DFT results

scalar-relativistic LDA predicts that an isolated pair of neutral F and Ir atoms (lowest electronic state found, head-on collision, by centre-of-mass energy) (remark: not checked against measurements) has a closest-approach distance at 1000 eV of 0.503 angstrom and a closest-approach distance at 3000 eV of 0.3429 angstrom. r2SCAN predicts that an O atom (bonded to 2 In and 1 Zn; 3.20 Å from the defect) at an O vacancy (charge +2; the missing O was bonded to 3 In and 1 Ga; nearest metals Ga at 2.1 Å, In at 2.3 Å, In at 2.6 Å, In at 2.6 Å and Ga at 3.3 Å) in low-density a-InGaZnO$_4$ model with ρ = 5.53 g·cm⁻³ (remark: such values missed their lab check; a learned potential made the glass; includes a lasting rearrangement of the glass) has a ¹⁷O quadrupole coupling constant (C_Q) of 4.81 MHz and an electric field gradient asymmetry parameter of 0.58. optB88-vdW//r2SCAN+rVV10 gives the reaction CoCp(CO)2 → CoCp(CO)2* (between the inhibitors; CoCp(CO)2 = dicarbonyl(cyclopentadienyl)cobalt) at a full inhibitor layer of (dimethylamino)trimethylsilane (bound by SiMe3(NMe2) → SiC5H14N* + ½ H2; 1.9 per nm²) on bare ruthenium(0001) (1.57 nm² supercell) (remark: not checked against measurements; the inhibitors move aside, over an unknown barrier; the top may be a constrained point on the way into the layer) an E$_{TS}$ relative to the separated reactants of 0.46 eV and an activation barrier relative to the adsorbed state of 0.96 eV. BEEF-vdW on rev-vdW-DF2 geometries gives an ordered monolayer of the thiol C10H5F17S (R-SH → RS* + ½ H2, R = 1H,1H,2H,2H-perfluorodecyl) on bare Cu(111) (2.6 molecules per nm², 1 per cell) (remark: this kind of calculation missed its lab check; without the metal adatoms that real thiolates bind; such changes were mostly too negative) a ΔWF upon coating of -0.03 eV. r2SCAN predicts that the 11 O atoms (those within 4 Å of the defect) at interstitial H (charge -1; as H on metal; nearest metals In at 1.8 Å, Ga at 2.7 Å, In at 2.9 Å, Ga at 3.3 Å and Ga at 3.7 Å) in amorphous In-Ga-Zn-O (In:Ga:Zn = 2:2:1) (remark: not checked against measurements; a learned potential made the glass; usually not the lowest form at this charge; includes a lasting rearrangement of the glass; without the cell's charged background, about 0.2 eV higher per unit of positive charge) has a mean initial-state ΔE$_B$(O 1s) relative to the same atoms with no defect of -0.02 eV. harmonic transition-state theory on rev-vdW-DF2 predicts that the reaction SiH2N(C(CH3)(NCH3))(CH3)* → Me-amd* + SiH2* on Sc/Si-terminated ScSi(010) (axes c < a < b) (Me-amd: N,N'-dimethylacetamidinate) (remark: this method missed its lab check on barriers; the program warned about an electronic state) has a log10 k$_f$(200 °C) in s⁻¹ of 12.5, a log10 k$_f$(300 °C) in s⁻¹ of 12.6, a log10 k$_f$(400 °C) in s⁻¹ of 12.7 and a log10 k$_b$ (s⁻¹ per site, unit coverages) at 300 °C of 3.7. ωB97M-V//ωB97X-D3(BJ) predicts that the F⁺ + Ti + 2e⁻ channel in the electron ionization of gas-phase TiF (remark: not checked against measurements; a ground state's spin is unsure) has a thermochemical threshold E$_{th}$(0 K) of 23.17 eV. r2SCAN predicts that an interstitial O2 molecule in amorphous Ga-Zn oxide (Ga:Zn = 1:2) (at a site beside a void where it rests at charge 0 as a triplet O2 molecule, with O bonded to no metal, and O bonded to no metal) (remark: a learned potential made the glass; not checked against measurements, and a related check on crystals missed; one site in one model) has a (0/2-) charge transition level below the CBM of 0.52 eV, a (0/-) charge transition level below the CBM of 0.47 eV and a (-/2-) charge transition level below the CBM of 0.57 eV. transition-state theory on HSE06-D3(BJ)//r2SCAN+rVV10 predicts that MoCl5 adsorbed on a full inhibitor layer of trichloro(propyl)silane (bound by Si(nPr)Cl3 + H* → SiC3H7Cl2* + HCl; 2.6 per nm²), less one molecule per cell, on amorphous Si$_3$N$_4$ surface with 4.3 NH$_2$ nm⁻² and 4.3 NH nm⁻² (1.16 nm² supercell) (remark: not checked against measurements; one patch of a glass that a learned potential made; the slab has a lower form; with estimated vibrations) has a log10 k$_{des}$ (k$_{des}$ in s⁻¹) for desorption of the intact molecule at 250 °C of 10.0 and a log10 k$_{des}$ (k$_{des}$ in s⁻¹) for desorption of the intact molecule at 400 °C of 12.0. CCSD(T)//ωB97X-D3(BJ) predicts that the gas-phase ion-pair formation e⁻ + SbF2Cl → SbF2⁺ + Cl⁻ + e⁻ (remark: not checked against measurements) has a thermochemical threshold E$_{th}$(0 K) of 8.69 eV. r2SCAN gives silicon-terminated (10$\bar{1}$1) surface of C40 TaSi$_2$, flat and clean (cut with its top layer 0.50 Å above the next (Si/Ta) layer, primitive surface cell) (remark: not checked against measurements) an interband reflection probability of electrons of 0.18. r2SCAN + Kubo-Greenwood on PBEsol geometries gives vacancies created by randomly removing N atoms in titanium nitride [Fm$\bar{3}$m] (concentration 6% on the nitrogen sublattice, 2.9 per 100 sites overall, frozen ions, orientationally averaged) (remark: not checked against measurements) a residual (zero-temperature) resistivity of 42.2 μΩ cm and a residual electrical resistivity normalized by defect concentration of 15 μΩ cm per % of sites. PBEsol ΔSCF on r2SCAN+rVV10 geometries gives an Ir atom (bonded to H and 9 C) of intact adsorbed (1,3-cyclohexadiene)(methylcyclopentadienyl)iridium on Ir(111), with a quarter layer of O in fcc hollows (2×2) (coverage 0.98 per nm²) (remark: its lab check passed, but had no case like this; less sure for a transition metal in a compound) a BE(Ir 4f7/2) relative to the Fermi edge with single-line experimental calibration of 61.75 eV and an Ir 4f7/2 chemical shift referenced to the substrate's own Ir 4f7/2 line of 0.94 eV. DLPNO-CCSD(T)/CBS//B3LYP-D4 plus ωB97M-V/SMD solvation gives the H$_3$PO$_4$ + Si(OH)(NHSiH$_3$)$_3$ reaction leading to SiH$_3$(NH$_2$) + Si(OH)(NHSiH$_3$)$_2$(OP(O)(OH)$_2$) in an aqueous medium (solutes in molecular (undissociated) form, 1 M in pure water, implicit solvation only) (remark: checked against only a few measurements) a free-energy change ΔG from reactants to products at 25 °C of -39.6 kJ/mol. collision-limit rate theory on PW6B95-D3(BJ)//ωB97X-D3(BJ) predicts that the homogeneous gas reaction in which ScBr$_3$ and Zn(C$_2$H$_5$)$_2$ swap ligands to yield Sc(C$_2$H$_5$)Br$_2$ and Zn(C$_2$H$_5$)Br (remark: not checked against measurements; no saddle was found, and the real rate may be far lower) has an upper bound on log10(k$_∞$/cm³ molecule⁻¹ s⁻¹) at 100 °C of -11.4, an upper bound on log10(k$_∞$/cm³ molecule⁻¹ s⁻¹) at 200 °C of -10.9, an upper bound on log10(k$_∞$/cm³ molecule⁻¹ s⁻¹) at 300 °C of -10.5 and an upper bound on log10(k$_∞$/cm³ molecule⁻¹ s⁻¹) at 400 °C of -10.3. RPBE//rev-vdW-DF2 predicts that cyclo[CH(SiCl3)CHCHCHCH] adsorbed on Ni/Si-terminated NiSi(010) (axes b < a < c) (remark: the same calculation in rev-vdW-DF2 missed its lab check) has a surface binding energy of the adsorbate, E$_b$ (negative if bound) of -0.78 eV and a formation energy ΔE$_f$ with respect to gaseous HCl, SiH$_4$, CH$_4$ and H$_2$ of 3.74 eV. PBE0-D3(BJ)/SMD//B3LYP-D4 gives Si–Br bond cleavage in SiH$_3$-Br by F⁻ in aqueous solution (3 additional explicit water molecules, 1 M etchant, associative mechanism) (remark: this method missed its lab check; no saddle was found, so a constrained structure stands in for it) a Gibbs free energy of TS2 (Si–Br bond cleavage) relative to the separated reactants at 25 °C of -12.5 kJ/mol. PBEsol predicts that the F$_\text{O}$ defect in monoclinic hafnia [P2$_1$/c] (threefold-coordinated O site, +1 charge state) has a smallest eigenvalue of the on-site force-constant matrix of F of 3.0 eV/Å², an intermediate principal on-site spring constant k$_{mid}$ of fluorine of 8.4 eV/Å² and a maximum principal value of the onsite force-constant tensor Φ$_{ii}$ of the fluorine atom of 15.3 eV/Å². PBEsol on rescaled r2SCAN geometries gives a suspended 0.55 nm diameter [100]-oriented nanowire of trimolybdenum silicide [Pm$\bar{3}$n] (8-atom Mo$_6$Si$_2$ repeat unit) a maximum magnetic moment per atomic site of 0.50 Bohr magnetons, a min. on-site moment μ$_{min}$ (negative if antiparallel to μ$_{max}$) of 0.00 Bohr magnetons and a signed sum of atomic magnetic moments in the 8-atom cell of 1.18 Bohr magnetons. scalar-relativistic r2SCAN gives an isolated pair of neutral Kr and Rb atoms (lowest electronic state found, relative to the separate atoms) (remark: not checked against measurements) an interaction potential at an internuclear distance of 3.5 Å of 0.067 eV and an interaction potential at an internuclear distance of 3.75 Å of 0.035 eV. DD-PBE0 on HSE06 geometries gives an interstitial vanadium atom in c-silicon (charge 0, spin 5/2, about Td symmetry, nucleus: Si with 4 Si at 2.31 to 2.41 Å and 1 V at 2.49 Å, 2.49 Å from the atom with the most spin, mean of 4 alike) (remark: the ground state is unsure) a spin density integrated over the atom's Voronoi cell of 0.167 electrons. r2SCAN gives the V$_\text{Ca}$–H$_\text{i}$ complex in cubic calcium fluoride (lowest-energy structure taken separately for each charge) (remark: not checked against measurements) a (0/-) charge transition level above the VBM of 0.54 eV, a pressure coefficient of ε(0/-1) − E$_V$ of 31 meV/GPa and a pressure coefficient of the depth of the (0/-1) charge transition level below the conduction band edge of 36 meV/GPa. rev-vdW-DF2//r2SCAN+rVV10 gives the reaction GeH4(g) → GeH3* + H* (dissociative adsorption; GeH3 goes to the Si atom and H to the Ge atom) at two bonded surface atoms (bare Si and bare Ge) on H-terminated Si(110) except at the reaction site (1.25 nm² surface cell) (remark: not checked against measurements) an adsorption energy before reaction (negative if bound) of -0.34 eV and an E(product, best site found) − E(separated reactants) of -1.91 eV. optB88-vdW//rev-vdW-DF2 gives RhF4 adsorbed on Rh(111) (remark: the same calculation in rev-vdW-DF2 missed its lab check on binding energies) an adsorption free energy in the harmonic approximation at 200 °C and 10 Pa of -2.75 eV, an adsorption free energy in the harmonic approximation at 300 °C and 10 Pa of -2.48 eV and an adsorption free energy in the harmonic approximation at 400 °C and 10 Pa of -2.21 eV.